First-principles data

Q: What does PBE give for tungsten phosphide (#187)?
A: The mean density of states in a window of roughly ±0.2 eV centred on E_F is 0.398 states/eV per atom and the avg. Fermi velocity v_F is 6.592 10⁵ m/s.

Task: estimate the PBE result for Ta5VC6 (#47).
Answer: mean density of states in a window of roughly ±0.4 eV centred on E_F 0.400 states/eV per atom

Q: What does PET-OMat-S+D3(BJ) (machine-learned potential) give for Sb2S3 (R-3m) (+1.2% biaxial strain in the (0001) plane)?
A: The min. optical phonon freq. at Γ (imag. as negative) is 52.04 cm-1.

Q: What does WC give for Nb3V3S8 (Pm)?
A: The mean density of states in a window of roughly ±0.4 eV centred on E_F is 0.480 states/eV per atom.